Computed values

orthorhombic HfZrTi2O8 in C222 (-1.6% [001] uniaxial strain) was studied in GGA-PBEsol (remark: doubtful), where its hole effective mass mh* harmonically averaged over directions equals 2.680 mₑ.